Calculated properties

formula & symmetry & system & theory & remark & result \\
\hline
180° ferroelectric domain wall lying in the (21-30) plane of wurtzite CuI & - & IDB* with kinks 2.5 u.c. apart, migration step = shift of the existing kinks & DFT-r2SCAN & not checked against measurements; the functionals may have ended in unlike forms of the wall & areal energy density of the domain wall 29.8 mJ/m² \\
TaC & Fm-3m & interstitial Be & PBEsol on r²SCAN geometries & not checked against measurements & solution energy of Be relative to bulk Be 3.49 eV \\
bare m-WO3(001) & - & band of the Mo-O stretch of O bonded to Mo (one mode per cell) at the reacting site after the step MoO2Cl2 → MoO2Cl* + Cl*, lateral cell size 1.1 nm² & rev-vdW-DF2 & the product may have lower forms & mean bond length ⟨r⟩ of the stretching bonds 1.685 Å \\
SiH3 on Si-terminated CoSi2(111) with 1.3 iPr-amd nm⁻² preadsorbed & - & 1.49 nm² cell, iPr-amd: N,N'-diisopropylacetamidinate & rev-vdW-DF2 & - & smallest bond length between Si of the adsorbate and Co of the surface 2.24 Å; shortest adsorbate-surface Si-Si bond length 2.48 Å; smallest bond length between H of the adsorbate and Si of the surface 1.78 Å; longest intra-adsorbate Si-H bond length 1.64 Å \\
reaction Cu(hfac)(cod)* + O* → Cu(cyclo[CH2CH2CHCHCH2CHCHCH])(hfac)* + OH* on Cu(111) & - & cod: 1,5-cyclooctadiene, hfac: hexafluoroacetylacetonate & RPBE//rev-vdW-DF2 & this method puts whole depositions too far uphill & reaction energy relative to isolated adsorbed species, without coadsorbate interactions 0.60 eV \\
hydroxylated (101) face of α-cristobalite SiO2 with 4.9 OH nm⁻² present as single silanols & - & band of the antisymmetric deformation of CH3 bonded to C (2 modes per cell) at the reacting site before the step O-Ru(EtCp)* + N2H4 → O-Ru(NHNH2)* + EtCpH (earlier: Ru(EtCp)(dmpd) binds at O-H and loses dmpd as Hdmpd; dmpd = 2,4-dimethylpentadienyl), lateral cell size 1.6 nm² & rev-vdW-DF2 & not checked against measurements & out-of-plane IR intensity per cell 5.3 km/mol \\
the gas-phase ligand exchange TiF4 + Ga(CH3)3 → Ti(CH3)F3 + Ga(CH3)2F & - & - & ωB97X-D3(BJ) & - & reacting Ti-F bond length in reactant 1 1.74 Å; Ti–F Mayer bond order in the first reactant (reacting bond) 0.98; q_Hirshfeld(Ti) in the first reactant 0.84 e; Ga–C interatomic distance for the bond undergoing reaction in the second reactant 1.97 Å; BO_Mayer(Ga–C) of the reacting bond in reactant 2 1.03; Hirshfeld charge of the gallium atom in the second reactant 0.52 e \\
adsorbate-free wurtzite-structure ZnO(10-10) & - & ordered monolayer of the thiol C6HF5S (R-SH → RS* + H*, R = pentafluorophenyl, H* on a surface anion), molecular coverage 3.98 nm⁻², 2 per periodic cell & r²SCAN+rVV10 on rev-vdW-DF2 geometries & not checked against measurements & monolayer formation energy per molecule from the uncoated substrate and the vapor (negative values favorable) -2.41 eV \\
NH2/GaN(10-10) with Ga–F capping on every top Ga and N–H capping on every top N & - & molecular adsorption, coverage 1.01 nm⁻² & rev-vdW-DF2//r²SCAN+rVV10 & not checked against measurements & adsorbate binding energy Eb (more negative = stronger binding) -0.55 eV \\
Pb2ZrTiO6 (PZT 50/50) & R3m, No. 160 & substitutional Cr impurity at the Pb site, 3a site, 9-fold coordinated by O, average neighbour distance 2.77 Å, with elemental reservoirs & rev-vdW-DF2 with HSE06 band edges & a lower state may be missing; not checked against measurements & defect formation energy with EF halfway between the VBM and CBM 0.21 eV; energetically most favorable charge state, Fermi level halfway between VBM and CBM 1 e \\
amorphous multicomponent oxide with In, Ga and Zn cations in a mole ratio of 1:2:1 & - & O atom (bonded to 1 In, 1 Ga and 2 Zn; 2.76 Å from the defect) at an O vacancy holding one H (charge +1; as H on metal; the missing O was bonded to 2 In and 1 Ga; nearest metals Ga at 1.9 Å, In at 2.3 Å, In at 2.3 Å, Zn at 3.0 Å and In at 3.7 Å) & LAK on r²SCAN geometries & such values missed their lab check; a learned potential made the glass & electric quadrupole coupling constant C_Q of the O-17 nucleus 3.54 MHz \\
MoSi2 (molybdenum disilicide) & P6222, No. 180 & C40 phase, pure shear stress on the (0001) plane in the [-12-10] direction & DFT-r2SCAN & treated as a metal, though r2SCAN gives it a small gap & ΔV/V0 at shear strain γ = 1.4% 0.0 %; ΔV/V0 at shear strain γ = 3.5% 0.1 %; ΔV/V0 at shear strain γ = 7% 0.2 %; ΔV/V0 at shear strain γ = 10.5% 0.4 %; ΔV/V0 at shear strain γ = 14% 0.7 %; ΔV/V0 at shear strain γ = 17.5% 1.2 % \\
β-Si3N4(0001) with 6.0 NH2 and 6.0 NH per nm² & - & C atom (in a molecule with no bond to the surface; bonded to H, C and 2 Co) of intact adsorbed dicobalt hexacarbonyl tert-butylacetylene, coverage 0.67 per nm² & PBEsol ΔSCF on r²SCAN+rVV10 geometries & not checked against measurements; less sure, as electrons probably drifted into a level that the hole pulls down & core-level C 1s binding-energy shift (relative to C bonded to H, C and 2 Co in gaseous CCTBA) -1.20 eV \\
CoAl (cobalt aluminide) & Pm-3m, No. 221 & under equibiaxial tensile strain in the (111) plane, relaxed along the normal & DFT-r2SCAN & run without spin, though a magnetic state lies lower at the highest stress & relative volume change at 12% biaxial strain 21.5 %; relative volume change at 14% biaxial strain 25.6 %; relative volume change at 16% biaxial strain 29.6 %; relative volume change at 18% biaxial strain 33.8 %; relative volume change at 20% biaxial strain 38.1 %; relative volume change at 22% biaxial strain 42.5 % \\
thermal Ir ALD on Ir(100) (Ir(acac)3 + O2) & - & doses: 10 Pa for 2 s then 100 Pa for 10 s, with 5 s purges, acac: acetylacetonate & a mean-field microkinetic model on rev-vdW-DF2 (worse than guessing on published processes) & this model missed its lab check; the model has no sink for the precursor's carbon, so any that stays limits growth; saturation is unsure, as dense layers rebuild the surface; rests on which adsorbates are assumed to crowd each other; the precursor may go on decomposing, so the real window may end far lower; the film may be impure & lower limit of the ALD temperature window (scanned from 50 to 400 °C) 50 °C \\
N vacancy near the interface of SiO2 on Si3N4 (model 2) & - & interface 2, depth 0.4 Å into a-SiO2, 3 silicon neighbors & DFT-HSE06 & one site in one model; includes a wider rearrangement of the stack; the defect moves or rebonds away from this site; this method missed its lab check & effective correlation energy U_eff at charge state 0 -0.95 eV \\
CdSe (cadmium selenide) & F-43m, No. 216 & under [100] uniaxial tensile stress & DFT-r2SCAN & past the first instability in r2SCAN & energy relative to the unstrained structure at 42.5% tensile strain 565.2 meV/atom; energy relative to the unstrained structure at 45% tensile strain 629.7 meV/atom; energy relative to the unstrained structure at 47.5% tensile strain 694.4 meV/atom; energy relative to the unstrained structure at 50% tensile strain 757.7 meV/atom; energy relative to the unstrained structure at 52.5% tensile strain 816.7 meV/atom \\
HfZrO4 (HZO) & Pc, No. 7 & defect pair of an O monovacancy and a substitutional Ta impurity at the Hf site, ordered alloy, lowest-energy configuration for each charge state & DFT-HSE06 & not checked against measurements & formation energy relative to the unstrained crystal at -1.5% hydrostatic volume strain, charge +3, Fermi energy at the valence band edge -4 meV; formation energy relative to the unstrained crystal at +1.5% hydrostatic volume strain, charge +3, Fermi energy at the valence band edge -20 meV; strain-induced shift in formation energy under -2% in-plane biaxial strain on (001), q = +3, EF = E_VBM 112 meV; strain-induced shift in formation energy under +2% in-plane biaxial strain on (001), q = +3, EF = E_VBM -225 meV; ΔEf (q = +3, EF = E_VBM) at -1% strain under uniaxial stress along [100] 60 meV; ΔEf (q = +3, EF = E_VBM) at +1% strain under uniaxial stress along [100] -78 meV \\
bare TiN(100) & - & N atom (bonded to 2 C and Sn; N-C 1.44 to 1.45 Å, N-Sn 2.03 Å; one of 2 alike) of intact adsorbed Sn(NMe2)4, coverage 0.86 per nm² & r²SCAN on r²SCAN+rVV10 geometries & at best metastable, as a reacted form is lower & initial-state Bader charge of N (no core hole) -1.27 e \\
ZrSiO4 glass & - & reaction Zr-O + NH3 → Zr-NH2 + H-O of one molecule with one Zr-O bond, single site chosen for a low-energy TS and product: bond length 1.93 Å, Zr under attack bound to 7 O, departing O bound to 2 Zr with a bond angle of 116° & r²SCAN+rVV10 & barely checked against measurements; a learned potential made the glass; other bonds change too; probably about 0.2 eV too low, to judge by coupled cluster on molecules; the search is unsure in glasses with a metal; the attacked bond doesn't fully break & ETS (vs. free gas + empty glass) 0.02 eV; energy barrier relative to the most stable pre-reaction complex at the bond 0.84 eV \\
1T-hafnium disulfide & P-3m1, No. 164 & substitutional Bi impurity at the S site & r²SCAN+rVV10 with HSE06 band edges & a further charge may be stable; this method missed its lab check & q_min (lowest stable charge state) -1 e \\
hydroxylated monoclinic HfO2(-111), with 2.3 terminal OH and 2.3 bridging OH per nm² & - & reaction O-H* + O-WF5* → (O)2WF4* + HF (later ligand exchange; following O-H* + WF6 → O-WF5* + HF; the grafted W is bonded to two O of the surface), periodic cell with a 1.31 nm² cross section & r²SCAN+rVV10 & - & vacuum-aligned highest occupied eigenvalue of the initial slab -7.81 eV; E_LUMO − E_vac of the slab before reaction -4.00 eV; transition-state shift in the cell's outward dipole with respect to the surface before the reaction step 0.12 e Å \\
(10-14) CoCl2 with one additional CoCl2 unit & - & reaction CoH* + Cl* + H2(g) → CoH2* + HCl(g) at the added Co atom (originally bonded to 4 Cl), lateral cell area of 1.49 nm² & HSE06-D3(BJ)//r²SCAN+rVV10 & not checked against measurements; a state may be metastable; another spin state is close in energy & ligand-uptake reaction energy 2.55 eV \\
m-zirconia & - & C at an interstitial site, net magnetization 1 μB (q = -3), 0 μB (q = -4), metastable geometry for q = -3 & DFT-r2SCAN & one charge is never the lowest (negative U); the same atoms are lower as another defect & configuration-coordinate difference ΔQ between the q = -3 and q = -4 equilibrium geometries 5.77 amu^½ Å; peak atomic displacement for the -3/-4 charge-state pair 0.49 Å \\